DFT results

Task: estimate the PBEsol result for CdB2O4 [Cccm].
Answer: θ_D from elastic constants 529.9 K

Task: estimate the HSE06 result for RuCuAl [Cmcm].
Answer: θ_D from elastic constants 389.8 K